orthorhombic SrAu2SiSe4(100) surface in I222, orthorhombic, 16.4 Å thick
functional: HISS
calculated band-gap energy: 2.16 eV

LiCrSe2 in P-3m1, (10-10) surface, 9.5 Å film
functional: r2SCAN+rVV10
valence band maximum below the vacuum level: 5.60 eV

orthorhombic Ti3MoIr2(100) surface in Cmmm, orthorhombic, 4.4 Å thick
functional: r2SCAN
calculated band-gap energy: 0.00 eV

triclinic Al4B2N2AsP3 in P1, triclinic
functional: HSE06
calculated band-gap energy: 1.02 eV

monoclinic Rb2AgCl7 in C2/m, monoclinic
functional: r2SCAN+rVV10
calculated minimum direct band gap: 0.916 eV

cubic V6RuCo in Pm-3, cubic, Ir substitutional on Co (Ir_Co), 1-in-4 replacement
functional: LDA (VWN)
density of electronic states g(E) within roughly 0.4 eV on either side of the Fermi level: 0.919 states/eV per atom

trigonal HgZn3STe3 in P3m1, trigonal, neutral Hg on the Zn site (HgZn) (next to 3 S and 1 Te), pure-element reservoirs, 32-atom supercell
functional: TM
remark: doubtful: it includes the strain energy of another functional's geometry
energy of formation: 0.40 eV

Fe4Zn3 in I4/mmm, (001) surface, 10.0 Å film
functional: BEEF-vdW
work function Φ: 4.14 eV

hexagonal Ta2AgAl3 in P63/mmc, hexagonal
functional: EAM (force field)
remark: doubtful: it relaxed to a cell whose proportions differ from the given one's by over 8%; without LO-TO splitting
highest-frequency Γ mode without LO–TO splitting: 415 cm-1

orthorhombic MgVO3 in Cmcm, orthorhombic
functional: r2SCAN+rVV10
magnetization M: 0.20 μ_B/atom

monoclinic Zr8N3O2 in C2/m, monoclinic
functional: rVV10
calculated band-gap energy: 0.00 eV

monoclinic Se2S in P21, monoclinic, Sb substitutional on Se (SbSe) (site 2 of 2), 1-in-24 replacement
functional: rVV10
substitution energy E_sub: 0.30 eV

tetragonal CaNiGe(100) surface in P4/nmm, tetragonal, 6.2 Å thick
functional: SCAN+rVV10
work function Φ: 3.25 eV

monoclinic SiS2 in P21/c, monoclinic, Mo substitutional on Si (MoSi), 1-in-12 replacement
functional: DD-r2SCANH
calculated widest DOS gap near the Fermi level E_F: 2.801 eV
calculated gap between the highest occupied and lowest unoccupied levels: 2.801 eV
net spin magnetisation per cell: 2 Bohr magnetons
maximum site-projected spin moment: 1.389 Bohr magnetons

tetragonal LaYAgZn in P4mm, tetragonal, neutral missing Y atom (VY), pure-element reservoirs, 32-atom supercell
functional: HSE06
remark: doubtful: it includes the strain energy of another functional's geometry
energy of formation: 2.13 eV

6R-TaS2 in R3m, rhombohedral, Ni substitutional on Ta (NiTa) (site 2 of 2), 1-in-8 replacement
functional: vdW-DF-cx
density of electronic states g(E) within roughly 0.4 eV on either side of the Fermi level: 0.412 states/eV per atom

stannite Cu2HgSnTe4, Sc substitutional on Sn (ScSn), 1-in-4 replacement
functional: WC
calculated gap between the highest occupied and lowest unoccupied levels: 0.000 eV

trigonal In5GaP2As4 in P3m1, trigonal, Cd substitutional on Ga (CdGa), 1-in-4 replacement
functional: HSE06
calculated widest DOS gap near the Fermi level E_F: 0.598 eV
calculated gap between the highest occupied and lowest unoccupied levels: 0.000 eV

rhombohedral ScZr4Se8 in R-3m, rhombohedral, neutral missing Se atom (VSe) (4-fold site), calculated in a cell of 26 atoms
functional: PBEsol
density of electronic states g(E) within roughly 0.4 eV on either side of the Fermi level: 0.471 states/eV per atom

BeCd2O3 in Cmc21, (110) surface, 15.0 Å film
functional: HSE06
valence band maximum below the vacuum level: 6.12 eV

orthorhombic Ba2CuO3 in Immm, orthorhombic, Hf substitutional on Cu (HfCu), 1-in-5 replacement
functional: r2SCAN
remark: doubtful: two programs disagree under PBEsol
substitution energy E_sub: -4.89 eV

orthorhombic BaPdCl4(010) surface in Pbcn, orthorhombic, 18.6 Å thick
functional: PBEsol
electron affinity (EA): 4.22 eV

triclinic CrGe2F6 in P-1, triclinic
functional: DD-r2SCANH
calculated widest DOS gap near the Fermi level E_F: 4.889 eV
calculated gap between the highest occupied and lowest unoccupied levels: 4.889 eV
maximum site-projected spin moment: 3.386 Bohr magnetons

Hg3ZnTe4 in Amm2, Tl substituting for Hg (site 1 of 2), 1 in 12
functional: rev-vdW-DF2
calculated gap between the highest occupied and lowest unoccupied levels: 0.000 eV